Computed values

## gas-phase reaction Ge(guan)2 → Ge(guan) + guan, guan: N,N'-diisopropyl-2-dimethylamidoguanidinato
PBE0-D3(BJ) results
minimum Ge-N distance to the leaving ligand in the reactant: 1.979 Å
maximum Ge-N distance to the leaving ligand in the reactant: 2.405 Å
total Mayer-Wiberg bond order to the leaving ligand: 0.97
Bader charge of the leaving ligand in the reactant: -0.60 e
unrelaxed electronic dissociation energy: 370 kJ/mol

## gas-phase reaction GeCl3(Me-amd) → GeCl3 + Me-amd, Me-amd: N,N'-dimethylacetamidinato
PBE0-D3(BJ) results
minimum Ge-N distance to the leaving ligand in the reactant: 1.898 Å
maximum Ge-N distance to the leaving ligand in the reactant: 2.088 Å
total Mayer-Wiberg bond order to the leaving ligand: 1.06
Bader charge of the leaving ligand in the reactant: -0.40 e
unrelaxed electronic dissociation energy: 390 kJ/mol